Computed values

Ba3Ga4Ge2 (C2/m) | SevenNet-l3i5 (machine-learned potential) | lowest optical phonon frequency at Γ (imaginary shown as negative) 20.96 cm⁻¹
cubic yttrium gallium hydride (YGaH₆) (Fm-3m, no. 225) | SevenNet-0 (machine-learned potential) | lowest optical phonon frequency at Γ (imaginary shown as negative) -257.2 cm⁻¹
VMnIrRh (Pmmm) | DFT-LDA | lowest optical phonon frequency at Γ (imaginary shown as negative) 123.9 cm⁻¹
LiAlPb2O6 (P-31m) | MACE-MPA-0 (machine-learned potential) | lowest optical phonon frequency at Γ (imaginary shown as negative) 25.68 cm⁻¹